| Formula | Symmetry | System | Theory | Remark | Result | lab value |
|---|---|---|---|---|---|---|
| MnS (manganese sulfide) | P42/mnm, #136 | cell parameters taken from CdS | HSE06 | - | net spin moment 2.50 μB per atom | - |
| Lu3In3Se2S4 | P1, #1 | - | HSE06 | - | calculated min. direct gap 1.411 eV | - |
| YTiGe (yttrium titanium germanide) | P4/nmm, #129 | - | MACE-MPA-0 (machine-learned potential) | - | formation enthalpy -0.72 eV per atom | - |
| CsVCl6 (cesium vanadium chloride) | F-43m, #216 | - | PBEsol | - | volume per atom 31.4 A^3/atom | - |
| Cu2GeSeS2 | Cc, #9 | - | r2SCAN | - | bulk modulus B0 76 GPa | - |
| intermetallic Pt5CoAl4 | P4/mmm, #123 | - | LDA | - | DOS within ~0.2 eV of EF 0.732 states/eV per atom; spin polarization around the Fermi energy -45.16 %; largest atomic spin magnetic moment 1.717 μB | - |
| VPt2Se6 (vanadium platinum selenide) | P-3m1, #164 | - | PBEsol+DMFT | - | calculated bandgap energy 0.00 eV | - |
| intermetallic Cu7Sn3 | C2/m, #12 | uniaxial strain ε = +3% along [001] | PBEsol | - | DOS within ~0.2 eV of EF 0.309 states/eV per atom | - |
| intermetallic IrCu6 | R-3m, #166 | - | LDA | - | formation enthalpy 0.09 eV per atom | - |
| intermetallic FeCoPtNi | Pmmm, #47 | under biaxial strain of -1% in the (001) plane | EAM (force field) | - | E_strain 0.979 meV per atom; mean in-plane normal stress in the tension-positive convention -1.389 GPa | - |
| C18H10Cl2 | P-1, #2 | P = 3 GPa | HSE06+D3 | - | longest Cl bond length in the first coordination shell 1.709 Å; volumetric change -14.71 % | - |
| Ta6MoW4Ru | Imm2 | - | PBEsol | - | volume per atom 16.3 A^3/atom | - |
| intermetallic Ca2LaAg2Ga7 | R-3m, #166 | - | r2SCAN-L | - | calculated bandgap energy 0.00 eV | - |
| Pb4Cu4TeSSe4 | P-1, #2 | under biaxial strain of -1.2% in the (100) plane | MACE-MPA-0 (machine-learned potential) | - | volume per atom 24.3 A^3/atom | - |
| Mo3Se5Te | Cm | - | HSE06+D3(BJ) | doubtful: it includes the strain energy of another functional's geometry | formation enthalpy -0.65 eV per atom | - |
| TiNbSn2As2 | P4mm | +1.5% biaxial strain in the (001) plane | BEEF-vdW | - | DOS within ~0.2 eV of EF 0.419 states/eV per atom; E_strain 5.933 meV per atom; mean in-plane normal stress in the tension-positive convention 3.090 GPa | - |
| Li3PSe4 | Pmn21 | - | PET-OMAD-S (machine-learned potential) | - | volume per atom 22.6 A^3/atom | - |
| WCo2Ni | I-4m2 | - | PBEsol | - | DOS within ~0.2 eV of EF 1.122 states/eV per atom; mean carrier speed at the Fermi energy 1.851 10⁵ m/s; spin polarization around the Fermi energy -42.89 %; largest atomic spin magnetic moment 0.554 μB | - |
| fcc Ti | - | - | PBEsol | - | bulk modulus B0 114 GPa | Ti (hcp, P63/mmc): bulk modulus 108 GPa |
| intermetallic Cu4PtNi | Pm, #6 | - | HSE06 | doubtful: it includes the strain energy of another functional's geometry | formation enthalpy -0.04 eV per atom | - |
| Fe3CoNi8 | C2/m | - | MACE-MPA-0 (machine-learned potential) | - | formation enthalpy -0.08 eV per atom | - |
| Bi4SeSTe4 | Pm, #6 | - | rev-vdW-DF2 | - | formation enthalpy -0.26 eV per atom | - |
| intermetallic NbRhPtPd | P4mm, #99 | - | PBEsol | - | DOS within ~0.4 eV of EF 0.908 states/eV per atom | - |
| CaPt2GaPb | P4/nmm | -2.4% biaxial strain in the (001) plane, other dimensions held | PET-MAD-S 1.6 (machine-learned potential) | - | E_strain 13.02 meV per atom; mean in-plane normal stress in the tension-positive convention -4.310 GPa | - |